DFT results

Within r²SCAN+rVV10, hexafluorobutadiene adsorbed on bare MgO(100) (undissociated, 0.71 molecules/nm²) (remark: at best metastable, as a reacted form is lower in r2SCAN+rVV10) is found to have an E_def(surface) of 1.26 eV, a molecular deformation energy on adsorption of 3.69 eV, an adsorbate-surface interaction energy E_int at the adsorbed geometry of -6.11 eV and a dispersion component of the adsorption energy from the nonlocal correlation functional of -0.36 eV.